Computed values

When BrI2Zr (Cmcm) is calculated with hybrid DFT (HSE06), the theoretical band gap is 0.6 eV.
When C6H6N2O4S (P21) is calculated with hybrid DFT (HSE06), the theoretical band gap is 4.2 eV.
When Ga5RhZr (P4/mmm) is calculated with DFT (r2SCAN), the theoretical band gap is 0.0 eV.
We ran DFT (r2SCAN) on Ba3InO9Ru2 (P-3m1) and found that its theoretical band gap is 0.0 eV.
When Cs4NiP2S8 (P-1) is calculated with hybrid DFT (HSE06), the theoretical band gap is 3.1 eV.
We ran hybrid DFT (HSE06) on AuBaS3Sc (P21/m) and found that its theoretical band gap is 0.8 eV.
When C14H13N3O (P21) is calculated with hybrid DFT (HSE06), the theoretical band gap is 3.6 eV.
We ran hybrid DFT (HSE06) on GaO7RbSe2 (R-3m) and found that its theoretical band gap is 4.5 eV.